First-principles data

[HSE06] BaCu2Sb2 [P4/nmm, #129], (100) facet, 9.3 Å slab: DOS near E_F (about ±0.2 eV) = 0.355 states/eV per atom
[LDA] CsHO [Pnma, #62], (110) facet, 9.2 Å slab (remark: doubtful: it includes the strain energy of another functional's geometry): surface formation energy = 0.23 J m-2
[r²SCAN] GaAl6N7 [Imm2, #44]: formation energy = -1.53 eV/atom
[WC] LiCa2AgCl6 [R3, #146]: calculated largest energy gap near the Fermi level = 3.648 eV, calculated gap between the highest occupied and lowest unoccupied levels = 3.648 eV
[r²SCAN] Al6P5Sb [P3m1, #156], S_{P} defect (site 5 of 5), 1 in every 15 substituted: substitution energy = 0.53 eV
[r2SCAN+rVV10] BeP2 [C2/c], Pb substituting for P (site 1 of 5), 1 in 16 (remark: doubtful): net spin magnetisation per cell = 0.086 μB, largest atomic spin magnetic moment = 0.011 μB
[PBEsol+DMFT] FeAsO4 [C2, #5], neutral As_{Fe} defect, supercell size: 24 atoms: largest long-lived d-shell local moment in the paramagnetic state = 4.681 μB, maximum instantaneous local moment of a d shell = 4.711 μB
[HISS] CrMnSe4 [P2/m, #10], two-dimensional crystal, 1-layer slab: calculated bandgap energy = 0.00 eV
[PBEsol] LaRuIn5 [P4/mmm], neutral Ru vacancy, 28-atom cell: DOS near E_F (about ±0.4 eV) = 0.428 states/eV per atom
[r2SCAN+D3(BJ)] Hf3TiSe8 [P2/m, #10], As_{Se} defect (site 3 of 4), As doping level: 6.25%: DOS near E_F (about ±0.4 eV) = 0.199 states/eV per atom
[HSE06] Y3IrPd2Al3 [P31m, #157], neutral Y_{Al} defect, supercell size: 27 atoms: DOS near E_F (about ±0.4 eV) = 0.543 states/eV per atom
[PBEsol] WMoSi2 [P4mm, #99], (110) facet, 6.7 Å slab: calculated bandgap energy = 0.00 eV
[r²SCAN] SrMgPd5P2 [P4/mmm, #123], neutral Mg_{Sr} defect, supercell size: 36 atoms: average outward breathing displacement of the defect's nearest neighbours = -0.052 Å, maximum atomic displacement in the host lattice = 0.092 Å
[HSE06] Na2CoF2Cl2 [C2/m, #12]: calculated gap between the highest occupied and lowest unoccupied levels = 4.630 eV, largest atomic spin magnetic moment = 2.708 μB
[vdW-DF2] MgZnSSe [Cm, #8], Li_{Zn} defect (site 1 of 3), 1 in every 9 substituted (remark: doubtful: it includes the strain energy of another functional's geometry): substitution energy = -0.06 eV
[PBEsol] MnRh3Pt [P2_1/m, #11] (remark: not the ground state): DOS near E_F (about ±0.2 eV) = 1.181 states/eV per atom, DOS spin polarization near E_F = 25.33 %, arithmetic mean of the Voigt and Reuss shear moduli = 132.6 GPa, Young's modulus (Voigt–Reuss–Hill average) = 336.3 GPa, largest atomic spin magnetic moment = 2.919 μB, polycrystalline Poisson's ratio ν (Hill average) = 0.268
[HSE06] Li2NiO6I [R3], Cu substituting for Ni, 1 in 4 (remark: doubtful: it includes the strain energy of another functional's geometry): substitution energy = 0.48 eV
[r²SCAN] tetragonal MgF2, (100) facet, 13.9 Å slab: calculated bandgap energy = 7.51 eV; vs experiment: bulk MgF2 (P42/mnm): optical gap = 11.8 eV (single crystal, approximate one-photon absorption edge)
[optB88-vdW] AgIn4 [I4/m, #87], (110) facet, 4.9 Å slab (remark: doubtful: it includes the strain energy of another functional's geometry): surface formation energy = 0.43 J m-2
[r²SCAN] Ca6ZrSe8 [Fm-3m], neutral Se vacancy (6-fold site), 30-atom cell: average outward breathing displacement of the defect's nearest neighbours = -0.011 Å, maximum atomic displacement in the host lattice = 0.016 Å
[HSE06] YbPb [P4/mmm, #123], (110) facet, 10.0 Å slab: calculated bandgap energy = 0.00 eV
[HSE06] InAl5N5As [P3m1, #156], S_{N} defect (site 1 of 5), 1 in every 15 substituted: DOS near E_F (about ±0.4 eV) = 0.098 states/eV per atom
[PET-OMat-S (machine-learned potential)] In4AsNSb2 [Pm]: arithmetic mean of the Voigt and Reuss shear moduli = 21.71 GPa, Young's modulus (Voigt–Reuss–Hill average) = 56.35 GPa, maximum zone-centre phonon frequency ω_max of the modelled cell = 460.2 cm^-1, mixing energy relative to In2AsSb and In2NSb in the Pmc21 structure = 45.13 meV per atom, polycrystalline Poisson's ratio ν (Hill average) = 0.297, Vickers hardness (empirical model) = 3.279 GPa
[TASK] AgHgSI [P2_12_12_1, #19], (010) facet, 7.6 Å slab: EA = 3.23 eV